Simulation summary

Calculations on tetragonal Mg2WAu3 in P4/mmm with MACE-MPA-0 (machine-learned potential) yield a stiffness matrix element C44 of 70.32 GPa, a VRH Poisson's ratio of 0.339, an isotropic aggregate VP of 3.687 km s⁻¹, a speed of sound (shear waves, polycrystal) of 1.819 km s⁻¹ and a θD from the mean sound velocity of 236.2 K. With DFT (r2SCAN), we obtain for orthorhombic ScMgAl in Imma a room-temperature resistivity of 21.7 μΩ cm. Calculations on MgWRh2 in P4/mmm (+4.5% biaxial strain in the (100) plane, other dimensions held) with PET-OMAD-S (machine-learned potential) yield an E_strain of 63.57 meV atom⁻¹ and an average in-plane normal stress (+ tensile, − compressive) of 13.58 GPa. Calculations on SnPt2S2Te4 in C2/m with rVV10 yield a V/N of 25.7 Å3/atom. With DFT (r2SCAN), we obtain for La2In2TeSe3 in Pm a lowest optical phonon frequency at Γ (imaginary shown as negative) of 32.32 cm⁻¹. Calculations on tetragonal CaSc2Pd3 in P4/mmm with SevenNet-l3i5 (machine-learned potential) yield an arithmetic mean of the Voigt and Reuss shear moduli of 20.33 GPa, an E_VRH of 56.37 GPa, a stiffness matrix element C11 of 107.9 GPa, a stiffness matrix element C12 of 69.30 GPa, a stiffness matrix element C13 of 65.53 GPa and a stiffness matrix element C33 of 128.6 GPa. With WC, we obtain for rhombohedral Y3AlN4 in R3m a V/N of 16.1 Å3/atom. Calculations on BaSrScNbO6 in Cm (+1% biaxial strain in the (001) plane) with GW (G0W0 from HSE06) yield a calculated Eg of 4.86 eV.